DFT results

wurtzite AlN with 12.5% B and 12.5% Gd on the cation sublattice, σ = 0, single SQS configuration, Al36B6Gd6N48; DFT-PBEsol; static permittivity perpendicular to c (at fixed strain) 10.68; static permittivity along c (at fixed strain) 12.15